- YCuTe2 (P-3m1): r2SCAN electronic part of the relative permittivity at the r²SCAN level 9.48
- MgAl4As4Te (Pca2_1): r2SCAN electronic part of the relative permittivity at the r²SCAN level 7.60
- YV7O19 (P6_3mc): r2SCAN electronic part of the relative permittivity at the r²SCAN level 3.07
- LiAlO2 (Fd-3m): r2SCAN electronic part of the relative permittivity at the r²SCAN level 2.93
- LiCa2ZnAsTe2 (R3m): r2SCAN electronic part of the relative permittivity at the r²SCAN level 7.66
- DyTm3O6 (Ia-3): r2SCAN electronic part of the relative permittivity at the r²SCAN level 3.74
- Pr2Ge2O7 (Fd-3m): r2SCAN electronic part of the relative permittivity at the r²SCAN level 4.41
- LiBiS2 (R-3m): r2SCAN electronic part of the relative permittivity at the r²SCAN level 8.77
- K2MoO4 (C2/m): r2SCAN electronic part of the relative permittivity at the r²SCAN level 2.65
- LiAgF4 (Cmc2_1): r2SCAN electronic part of the relative permittivity at the r²SCAN level 3.03
- CaHfN2 (R-3m): r2SCAN electronic part of the relative permittivity at the r²SCAN level 8.09
- Rb2Ge2S5 (C2/c): r2SCAN electronic part of the relative permittivity at the r²SCAN level 3.78